{"compound": "GaAlO3", "space_group": "R-3", "system": "-3% uniaxial strain along [11-20]", "method": "MACE-MPA-0 (machine-learned potential)", "volume [Å³ per atom]": 9.2}